Calculated properties

formula & space group & system & method & calculated band gap [eV] \\
\hline
ordered RhSbSe$_{0.25}$S$_{0.75}$ & R3 & +1.5% equibiaxial strain in (0001) & r²SCAN & 0.94 \\
ZnSnO2 & Imma & - & HSEsol & 2.08 \\
Sn4S4SeTe3 & P3m1 & +2% biaxial strain in the (0001) plane & r²SCAN+D3(BJ) & 0.00 \\
CdGeLi$_2$Se$_3$Te & Cm & - & HSE & 1.97 \\
Ag$_2$LiS$_4$Sb & I$\bar{4}$2m & - & HSEsol & 1.64 \\
Na$_2$Sb$_2$Th & P$\bar{3}$m1 & - & HSE & 1.22 \\
Ag$_3$Se$_4$V & Ima2 & - & HSE & 0.00 \\
Br$_3$Lu & P6$_3$/m & - & optB88-vdW & 3.14 \\
ordered Ge$_{0.5}$Sn$_{0.5}$Te & P4/mmm & - & HSEsol & 0.00 \\
C$_5$Si$_2$Ta$_2$Ti & P3m1 & P3m1 ordering, 20% unlike pairs & HSE & 0.00 \\
AgIn$_2$Ni & P3m1 & at a pressure of 12 GPa & r²SCAN & 0.00 \\
F$_5$SrY & P4/mmm & in the unit cell of SrLaF$_5$ & GW (G0W0@PBEsol) & 9.04 \\